First-principles data

Crystal & Symmetry & Case & Theory & Remark & Surface energy per unit area [J/m2] \\
\hline
Co$_{2}$MnSn(110) slab & Fm-3m & - & DFT-r2SCAN & - & 1.75 \\
InSbSe$_{3}$(101) slab & P2$_{1}$/m & - & r2SCAN+rVV10 & - & 0.29 \\
Fe$_{13}$Tc$_{3}$(102) slab & Amm2 & - & DFT-r2SCAN & - & 2.76 \\
alpha-CoI2 & P-3m1 & (10-11) surface & r2SCAN+rVV10 & perhaps lowered by a distortion & 0.30 \\
HfReTa(110) slab & Imma & - & DFT-r2SCAN & - & 3.19 \\
Mo$_{3}$O$_{10}$Ra(100) slab & P2$_{1}$/c & - & DFT-r2SCAN & - & 0.22 \\
CrO$_{7}$RbV$_{2}$(001) slab & P2$_{1}$/c & - & r2SCAN+U & - & 0.54 \\
CdMg$_{3}$Se$_{4}$(100) slab & Pmn2$_{1}$ & - & r2SCAN+rVV10 & - & 0.56 \\
Al$_{3}$N$_{4}$Sc(011) slab & Amm2 & - & DFT-r2SCAN & may be polar & 2.57 \\
NbO$_{4}$Zr(40-1) slab & C2/m & - & DFT-r2SCAN & - & 1.04 \\
Ag$_{3}$LiO$_{4}$(210) slab & P-43n & - & DFT-r2SCAN & - & 0.81 \\
Sc5Tc & C2/m & (100) surface & DFT-r2SCAN & - & 0.99 \\